## first transition state in the aqueous cleavage of the Sc-O bond of Sc(OH)2(H2O)-OSi(OH)3 (a cluster model of a silicate of Sc) by HF, 3 further explicit waters, etchant at 1 mol/L, a path on which the metal first binds the new group; at this point: Sc-F forms
B3LYP-D4/C-PCM results
Sc-O distance (bond to the leaving group): 1.953 Å
magnitude of the imaginary frequency: 103 cm-1
Sc-F distance (forming bond): 2.904 Å
angle between the forming bond and the bond to the leaving group: 86 degrees